Computed values

Within MACE-MPA-0 (machine-learned potential), VFe2 (space group I4/mmm, #139) is found to have an enthalpy of formation of -0.10 eV atom⁻¹. HfGeTe (space group P4/nmm) was studied in HSE, where its enthalpy of formation equals -0.78 eV atom⁻¹. Within GGA-PBEsol, MgPbCdSnTe4 (space group P2/m, #10) is found to have an enthalpy of formation of -0.42 eV atom⁻¹. Ta4Al3 (space group P6/mmm) was studied in PET-MAD-S 1.6 (machine-learned potential), where its enthalpy of formation equals -0.31 eV atom⁻¹. Si3P4 (space group P63/m, #176) was studied in GGA-PBEsol, where its enthalpy of formation equals 0.08 eV atom⁻¹. ordered Cs0.5Rb0.5LiHgSe2 (space group Cmm2, #35) was studied in HSE (remark: doubtful: it includes the strain energy of another functional's geometry), where its enthalpy of formation equals -0.98 eV atom⁻¹. Within SCAN, CaCu2As2 (space group P-3m1) (remark: doubtful: it includes the strain energy of another functional's geometry) is found to have an enthalpy of formation of -0.49 eV atom⁻¹. Within GGA-PBEsol, Cu2ZnSiSe2Te2 (space group Fmm2) is found to have an enthalpy of formation of -0.24 eV atom⁻¹.